{"formula": "IrAl", "sg": "Pm-3m", "case": "free-standing 0.64 nm thick (110) film, 3 atomic layers, with 7.9 O atoms/nm² adsorbed in an ordered layer on the top face, 300 K, current along [001]", "xc": "PBEsol on rescaled r2SCAN geometries", "remark": "not checked against measurements", "ballistic conductance per unit width [G₀/nm]": 7.31, "G_ballistic/A [×10¹⁵ S/m²]": 0.893, "specific ballistic conductance (G/A) divided by its bulk value": 2.61, "bulk-normalized conductivity (CRTA, same τ as bulk)": 2.15, "fraction of the adsorbate-free film's ballistic conductance along the same lattice direction": 0.826}